Simulation summary

Task: estimate the DFT-HSE06 result for a neutral H interstitial in RbCuCl3 [C2/c] (40-atom cell, from the pure elements) (remark: doubtful: it includes the strain energy of another functional's geometry).
Answer: ΔEf 0.53 eV

Task: estimate the DFT-r2SCAN result for orthorhombic ordered PtGe₀.₅Si₀.₅ [Pmc2₁].
Answer: average volume per atom 15.8 Å³ per atom

Task: estimate the DFT-PBEsol result for the (001) surface plane of tetragonal Cs₄RuO₄ [I4/m] (5.9 Å slab) (remark: not the ground state).
Answer: calculated electronic band gap 0.47 eV

Task: estimate the DFT-r2SCAN result for a Ga substitutional on Zn in rhombohedral Y₄PtZn₂Al [R-3m] (sublattice concentration 1/8).
Answer: unit cell dimension a 5.028 angstrom, lattice parameter c 24.54 angstrom, ⟨dNN⟩ (dopant site, 14-fold coordination) 3.291 angstrom and per-atom volume change ΔV/V0 0.138 %

Q: What does DFT-HSE06 give for a (111) film of YbTl₃ (approximately 8 Å thick) (remark: doubtful)?
A: The average DOS within approximately ±0.2 eV of the Fermi level is 0.494 states/eV per atom.

Task: estimate the DFT-HSE06 result for a B substitutional on Cu in chalcopyrite CuInS₂ (sublattice concentration 1/8) (remark: doubtful).
Answer: substitution energy E_sub 3.46 eV

Q: What does vdW-DF3-opt2 give for tetragonal NaLiBeGeSe₄ [I-4]?
A: The average volume per atom is 22.8 Å³ per atom.

Task: estimate the DFT-r2SCAN result for a Re substitutional on Ge in tetragonal ZrGeO₄ [I4₁/a] (sublattice concentration 1/8).
Answer: total spin magnetic moment of the cell 1 μB